First-principles data

r2SCAN+rVV10 predicts that orthorhombic Bi₂Ac₃Te (space group Immm, no. 71) has a width of the photon-energy range with hyperbolic dispersion of 0.00 eV and an average interband contribution to Im(ε) in the 800–2500 nm range of 0.28.